Computed values

## BaNi2Cu3 (space group P6/mmm, No. 191)
r²SCAN results
ΔE_f: 0.08 eV per atom

## Li2PtAl (space group F-43m)
r²SCAN results
ΔE_f: -0.73 eV per atom

## Hf3Se5 (space group P31m, No. 157)
r²SCAN+D4 results
ΔE_f: -1.24 eV per atom

## Mg2Au3 (space group I4/mmm, No. 139)
r²SCAN+rVV10 results
ΔE_f: -0.51 eV per atom